First-principles data

monoclinic NiSi2 [C2/m] was studied in RPA@r2SCAN, where its formation enthalpy equals -0.13 eV per atom. In the lab, NiSi2 (CaF2 type, Fm-3m) shows a formation enthalpy of -20.7 kcal/mol.

trigonal Au2CaSe2 [P-3m1] was studied in r2SCAN+D3(BJ) (remark: doubtful: it includes the strain energy of another functional's geometry), where its formation enthalpy equals -0.73 eV per atom.

SbPSe [P4/nmm] was studied in rVV10, where its formation enthalpy equals 0.19 eV per atom.

trigonal PbSe3Sn2 [P-3m1] was studied in vdW-DF2, where its formation enthalpy equals -0.61 eV per atom.

monoclinic CdPb6SnTe8 [P2/m] was studied in DFT (PBEsol), where its formation enthalpy equals -0.34 eV per atom.

Within DFT-LDA, Ag6ZnGa [P4/mmm] is found to have a formation enthalpy of -0.03 eV per atom.

tetragonal HfPt8 [I4/mmm] was studied in vdW-DF-cx (remark: doubtful: it includes the strain energy of another functional's geometry), where its formation enthalpy equals -0.54 eV per atom.

trigonal IO6ScSn [P312] was studied in DFT (PBEsol) (remark: doubtful: two programs disagree under PBEsol), where its formation enthalpy equals -1.58 eV per atom.

trigonal Ge3S2Te4 [P3m1] was studied in MS-PBEl (remark: doubtful: it includes the strain energy of another functional's geometry), where its formation enthalpy equals 0.07 eV per atom.

Within SevenNet-0 (machine-learned potential), tetragonal NiPdSi2Zr [I-4m2] is found to have a formation enthalpy of -0.78 eV per atom.

Within r2SCAN meta-GGA, cubic AgGeRh2 [Pm-3m] is found to have a formation enthalpy of -0.19 eV per atom.

GaAl2Se3 [C2/m] was studied in r2SCAN meta-GGA (remark: doubtful: it includes the strain energy of another functional's geometry), where its formation enthalpy equals -0.79 eV per atom.

Within DFT (PBEsol), rhombohedral BaGaMnPd [R3m] is found to have a formation enthalpy of -0.26 eV per atom.

orthorhombic B2NbW [Amm2] was studied in RPA@r2SCAN, where its formation enthalpy equals -0.62 eV per atom.

cubic Au2ScZn [Fm-3m] was studied in DFT (PBEsol), where its formation enthalpy equals -0.63 eV per atom.

Within DFT (PBEsol), monoclinic BaO8V3 [C2/m] is found to have a formation enthalpy of -2.63 eV per atom.

trigonal BaBi2S6 [P-31m] was studied in HSE06 hybrid DFT (remark: doubtful: it includes the strain energy of another functional's geometry), where its formation enthalpy equals -0.32 eV per atom.

orthorhombic Co7Ti2 [Fmmm] was studied in r2SCAN meta-GGA (remark: doubtful), where its formation enthalpy equals -0.18 eV per atom.

rhombohedral BrF2K [R-3m] was studied in DFT (PBEsol), where its formation enthalpy equals -1.82 eV per atom.

Within DFT-LDA, tetragonal La2MnNi3Pb4 [P-4m2] (remark: not the ground state; doubtful: it includes the strain energy of another functional's geometry) is found to have a formation enthalpy of -0.16 eV per atom.

Within DFT (PBEsol), orthorhombic NiPd5Ru6 [Immm] is found to have a formation enthalpy of 0.26 eV per atom.

Within DFT (PBEsol), orthorhombic Cd2Pb2SeTe3 [Pmm2] is found to have a formation enthalpy of -0.34 eV per atom.

Within DFT (PBEsol), tetragonal BiKMg [P4/nmm] is found to have a formation enthalpy of -0.50 eV per atom.

RbMgP [P4/nmm] was studied in rSCAN, where its formation enthalpy equals -0.77 eV per atom.